According to RPBE, Ar at the Cu/β-Si3N4 coincidence phase boundary, (111) plane of Cu against (0001) plane of β-Si3N4 (solute coverage 1 atom per 0.50 nm², 9:1 coincidence cell, 0° rotation, Si3N4 strained -0.3% and -0.3%) (remark: the same calculation in r2SCAN missed its lab check; an idealized interface, with no sites tried inside the Si3N4; the conductor would break within itself first; the fracture surfaces are metastable; includes a transfer of charge that parted faces wouldn't have) has a solute-induced change in the work of separation per solute atom in the Rice-Wang model, solute on the Si3N4 side after fracture (negative = embrittling) of -3.63 eV.
At the r2SCAN level, Ag at the Mo/β-Si3N4 coincidence phase boundary, (110) plane of Mo against (0001) plane of β-Si3N4 (solute coverage 1 atom per 1.05 nm², 15:2 coincidence cell, 19.5° rotation, Si3N4 strained 3.6% and 1.5%) (remark: this method missed its lab check; an idealized interface, with no sites tried inside the Si3N4; the fracture surfaces are metastable; the parted face has a broken bond, near which the guest sits; includes a transfer of charge that parted faces wouldn't have) shows a solute-induced change in the work of separation per solute atom in the Rice-Wang model, solute on the Si3N4 side after fracture (negative = embrittling) of -0.75 eV and a change in work of separation per unit area, solute on the Si3N4 fracture surface of -0.11 J/m^2.
According to RPBE, V at the coincidence boundary between Mo (001) and TiN (001) (solute coverage 1 atom per 0.79 nm², 8:9 coincidence cell, 45° rotation, TiN strained -0.7% and -0.7%) (remark: the same calculation in r2SCAN missed its lab check; an idealized interface, with no sites tried inside the TiN) has a solute-induced change in the work of separation per solute atom in the Rice-Wang model, solute on the TiN side after fracture (negative = embrittling) of 3.51 eV.
According to RPBE, Ru_Si substitutional defect at the coincidence-site interface of tetragonal-phase WSi2(110) and Ti-terminated TiN(111) (solute coverage 1 atom per 0.71 nm², 4:9 coincidence cell, 0.2° rotation, TiN strained 1.2% and 0.4%) (remark: the same calculation in r2SCAN missed its lab check; an idealized interface, with no sites tried inside the TiN; the conductor would break within itself first) has a solute-induced change in the work of separation per solute atom in the Rice-Wang model, solute on the WSi2 side after fracture (negative = embrittling) of -1.00 eV.
According to RPBE, hafnium solute at the Σ11[1-10](113) symmetrical tilt grain boundary in face-centered cubic copper (one impurity atom per 0.85 nm²) (remark: only its sign in r2SCAN was checked against measurements) has a change in ideal work of separation per segregant atom, Rice-Wang thermodynamic model, segregant at its most favourable site on either fracture surface (negative if embrittling) of 0.21 eV.
At the RPBE+D4 level, Mg substituting for Co at the coincidence interface of Si-terminated CoSi2(111) with two sheets of graphene (1 solute per 1.10 nm², 3:7 surface-cell coincidence, twist 10.9°, graphene strain 0.1% and 0.1%) (remark: the same calculation in r2SCAN missed its lab check; an idealized interface, with no sites tried inside the graphene; its dispersion energy is unsure; its electronic state is unsure) shows a Rice-Wang strengthening potency per solute atom for solute remaining on graphene after fracture (negative for an embrittler) of 2.03 eV.
According to r2SCAN, Ga at the (10-11)[1-210] symmetric tilt grain boundary in hcp Ru (one solute atom per 0.66 nm²) (remark: only its sign was checked against measurements) has a change in ideal work of separation per segregant atom, Rice-Wang thermodynamic model, segregant at its most favourable site on either fracture surface (negative if embrittling) of -1.04 eV and a ΔW_sep (solute at its lowest-energy fracture-surface site) of -0.25 J/m^2.
According to r2SCAN, Pd at the Rh/SiO2 coincidence phase boundary, (111) plane of Rh against the O-terminated (0001) plane of α-quartz SiO2 (solute coverage 1 atom per 0.81 nm², 13:4 coincidence cell, 13.9° rotation, SiO2 strained -1.5% and -1.5%) (remark: this method missed its lab check; an idealized interface, with no sites tried inside the SiO2; the host has moments that may be an artifact; the fracture surfaces are metastable; the bare oxygen-rich face may have a lower form) has a Rice-Wang strengthening energy per solute atom (positive = strengthening, negative = embrittling), solute remaining on the Rh surface of -0.53 eV and a work of separation with solute minus that without, per area (solute on the Rh side of the fracture) of -0.10 J/m^2.
According to RPBE, argon at the coincidence-lattice interface of molybdenum (110) with the aluminum-terminated (0001) face of α-phase Al2O3 (solute coverage 1 atom per 0.77 nm², 11:4 coincidence cell, 7.1° rotation, Al2O3 strained 2.4% and -3.9%) (remark: the same calculation in r2SCAN missed its lab check; an idealized interface, with no sites tried inside the Al2O3; the cell's two interfaces act on each other across the thin layer; a lower, rearranged form isn't counted) has a Rice-Wang strengthening energy per solute atom (positive = strengthening, negative = embrittling), solute remaining on the Mo surface of -4.85 eV.
At the RPBE level, Ti substituting for Cu at the coincidence interface of Al-terminated θ-CuAl2(001) with Ti(0001) (1 solute per 1.08 nm², 3:15 surface unit cell match, twist angle 15°, Ti strain 0.1% and -3.6%) (remark: the same calculation in r2SCAN missed its lab check; an idealized interface, with no sites tried inside the Ti; the partner has distorted; the interface was relaxed in a higher electronic state; may depend strongly on the coverage; the conductor would break within itself first; the fracture surfaces are metastable) shows a Rice-Wang strengthening energy per solute atom (positive = strengthening, negative = embrittling), solute remaining on the Ti surface of 1.44 eV.
According to r2SCAN, hydrogen at the coincidence-lattice interface between Cu(111) and the N-terminated (000-1) face of wurtzite-structure AlN (solute coverage 1 atom per 0.72 nm², 13:9 coincidence cell, 13.9° rotation, AlN strained -2.2% and -2.2%) (remark: this method missed its lab check; an idealized interface, with no sites tried inside the AlN; the cell's two interfaces act on each other across the thin layer; the fracture surfaces are metastable; the conductor would break within itself first; includes a transfer of charge that parted faces wouldn't have) has a solute-induced change in the work of separation per solute atom in the Rice-Wang model, solute on the AlN side after fracture (negative = embrittling) of -1.95 eV and a change in work of separation per unit area, solute on the AlN fracture surface of -0.43 J/m^2.
According to PBEsol, Zr on a Cu site at the Σ5 (310)[001] symmetric tilt grain boundary of θ-phase CuAl2 (one impurity atom per 0.91 nm²) (remark: not checked against measurements; a lower, rearranged form isn't counted; may depend strongly on the coverage) has a change in ideal work of separation per segregant atom, Rice-Wang thermodynamic model, segregant at its most favourable site on either fracture surface (negative if embrittling) of -0.30 eV.
At the RPBE level, vanadium solute at the Σ11[1-10](113) symmetrical tilt grain boundary in face-centered cubic rhodium (one impurity atom per 0.84 nm²) (remark: only its sign in r2SCAN was checked against measurements) shows a Rice-Wang embrittlement energy per solute atom, signed negative for embrittlers and positive for cohesion enhancers, solute not redistributed after cleavage of 0.19 eV.
According to RPBE, Mo substituting for Co at the coincidence interface of Si-terminated CoSi2(111) with N-terminated WC-type TaN(0001) (solute coverage 1 atom per 0.86 nm², 7:12 coincidence cell, 10.9° rotation, TaN strained -2.2% and -2.2%) (remark: the same calculation in r2SCAN missed its lab check; an idealized interface, with no sites tried inside the TaN; a lower structure may exist; the clean interface may be only metastable; the conductor would break within itself first; the fracture surfaces are metastable) has a solute-induced change in the work of separation per solute atom in the Rice-Wang model, solute on the CoSi2 side after fracture (negative = embrittling) of 1.57 eV.
According to r2SCAN, Nb segregant at the Ti-terminated Cu(111)/TiN(111) coincidence interface (solute coverage 1 atom per 0.66 nm², 4:3 coincidence cell, 30° rotation, TiN strained -2.4% and -2.4%) (remark: this method missed its lab check; an idealized interface, with no sites tried inside the TiN; the conductor would break within itself first) has a Rice-Wang strengthening energy per solute atom (positive = strengthening, negative = embrittling), solute remaining on the Cu surface of 0.60 eV and a work of separation with solute minus that without, per area (solute on the Cu side of the fracture) of 0.14 J/m^2.
At the RPBE level, interfacial Cu in the Ir(111)/N-TaN(0001) coincidence interface (N-terminated TaN, WC structure type) (solute coverage 1 atom per 1.02 nm², 16:13 coincidence cell, 13.9° rotation, TaN strained 2.7% and 2.7%) (remark: the same calculation in r2SCAN missed its lab check; an idealized interface, with no sites tried inside the TaN; the fracture surfaces are metastable) shows a Rice-Wang strengthening energy per solute atom (positive = strengthening, negative = embrittling), solute remaining on the Ir surface of -1.20 eV.
According to r2SCAN, Cl at the Σ5 (210)[001] symmetric tilt grain boundary in bcc W (one solute atom per 0.90 nm²) (remark: only its sign was checked against measurements; the fracture surfaces are metastable) has a Rice-Wang embrittlement energy per solute atom, signed negative for embrittlers and positive for cohesion enhancers, solute not redistributed after cleavage of -4.42 eV and a solute-induced change in work of separation, without solute migration to a more stable surface site of -0.79 J/m^2.
According to PBEsol, Al substituting for Si at the coincidence interface of tetragonal MoSi2(110) with Si-terminated 3C-SiC(111) (solute coverage 1 atom per 0.71 nm², 4:9 coincidence cell, 0.1° rotation, SiC strained -2% and -2.3%) (remark: the same calculation in r2SCAN missed its lab check; an idealized interface, with no sites tried inside the SiC; includes a transfer of charge that parted faces wouldn't have) has a solute-induced change in the work of separation per solute atom in the Rice-Wang model, solute on the SiC side after fracture (negative = embrittling) of -0.11 eV.
According to PBEsol, Mo on an Al site at the Σ9 (221)[1-10] symmetric tilt grain boundary of CsCl-structured NiAl (one impurity atom per 0.74 nm²) (remark: not checked against measurements; the cut leaves faces that lie above the crystal's plain ones) has a change in ideal work of separation per segregant atom, Rice-Wang thermodynamic model, segregant at its most favourable site on either fracture surface (negative if embrittling) of 0.04 eV.
At the PBEsol level, germanium at the coincidence-lattice interface of rhodium (111) with the aluminum-terminated (0001) face of α-phase Al2O3 (solute coverage 1 atom per 0.75 nm², 3:1 coincidence cell, 30° rotation, Al2O3 strained -2.2% and -2.2%) (remark: the same calculation in r2SCAN missed its lab check; an idealized interface, with no sites tried inside the Al2O3; the cell's two interfaces act on each other across the thin layer) shows a Rice-Wang strengthening energy per solute atom (positive = strengthening, negative = embrittling), solute remaining on the Rh surface of -0.65 eV.
According to RPBE, Mn on the Al site at the coincidence interface between IrAl(110) and Ta-terminated TaN(0001) in the WC structure (solute coverage 1 atom per 1.14 nm², 9:16 coincidence cell, 5.9° rotation, TaN strained -0.4% and -4.2%) (remark: the same calculation in r2SCAN missed its lab check; an idealized interface, with no sites tried inside the TaN; the conductor would break within itself first) has a solute-induced change in the work of separation per solute atom in the Rice-Wang model, solute on the TaN side after fracture (negative = embrittling) of 2.61 eV.
According to RPBE, an F interstitial at the coincidence-lattice interface between Al3Sc(111) and N-terminated wurtzite AlN(000-1) (solute coverage 1 atom per 1.16 nm², 4:13 coincidence cell, 13.9° rotation, AlN strained 3.2% and 3.2%) (remark: the same calculation in r2SCAN missed its lab check; an idealized interface, with no sites tried inside the AlN; the conductor would break within itself first; the fracture surfaces are metastable) has a solute-induced change in the work of separation per solute atom in the Rice-Wang model, solute on the Al3Sc side after fracture (negative = embrittling) of -1.08 eV.
At the r2SCAN level, zirconium at the coincidence-lattice interface of copper (111) with the aluminum-terminated (0001) face of α-phase Al2O3 (solute coverage 1 atom per 0.72 nm², 13:4 coincidence cell, 13.9° rotation, Al2O3 strained -4.2% and -4.2%) (remark: this method missed its lab check; an idealized interface, with no sites tried inside the Al2O3; the cell's two interfaces act on each other across the thin layer; the fracture surfaces are metastable) shows a Rice-Wang strengthening energy per solute atom (positive = strengthening, negative = embrittling), solute remaining on the Cu surface of 1.35 eV and a work of separation with solute minus that without, per area (solute on the Cu side of the fracture) of 0.30 J/m^2.
According to RPBE, Mn in place of Si at the coincident-lattice interface between the Si-terminated (111) face of NiSi2 and the O-terminated (0001) face of α-quartz SiO2 (solute coverage 1 atom per 0.88 nm², 7:4 coincidence cell, 19.1° rotation, SiO2 strained 2.4% and 2.4%) (remark: the same calculation in r2SCAN missed its lab check; an idealized interface, with no sites tried inside the SiO2; the partner has distorted; the conductor would break within itself first; the bare oxygen-rich face may have a lower form) has a solute-induced change in the work of separation per solute atom in the Rice-Wang model, solute on the NiSi2 side after fracture (negative = embrittling) of -0.44 eV.